Simulation summary

## GeO6Ti2 (space group Ibam)
the study of doping limits (r2SCAN, against HSE06's band edges) results
CBM energy minus n-type Fermi-level pinning energy: 0.95 eV